## Ni3P, (001) film, about 10 Å thick
PBEsol+DMFT results
highest long-lived on-site d-electron moment in the paramagnetic (PM) phase: 0.101 Bohr magnetons
max. instantaneous d moment: 0.994 Bohr magnetons
ratio of the quasiparticle effective mass to the band mass: 1.415

## BaP2Rh2 (I4/mmm, tetragonal), Fe incorporated on the Rh sublattice, 1 in 10
PBEsol+DMFT results
highest long-lived on-site d-electron moment in the paramagnetic (PM) phase: 0.449 Bohr magnetons
max. instantaneous d moment: 1.753 Bohr magnetons